| compound | space group | system | method | remark | result |
|---|---|---|---|---|---|
| alpha-quartz SiO$_{2}$ | - | +2% [11$\bar{2}$0] uniaxial strain, lateral dimensions fixed | GGA-PBEsol | doubtful | hole effective mass (harmonic mean over directions) 3.402 m_0 |
| SnSrZr$_{2}$O$_{6}$ | Cmmm | - | WC | - | ΔE$_{f}$ -3.1 eV/atom |